Compound  Space group  Theory  Remark  Highest phonon wavenumber at q = 0 (without LO–TO splitting) [1/cm]
WNbTiC3  P3m1, no. 156  MACE-MPA-0 (machine-learned potential)  without LO-TO splitting  635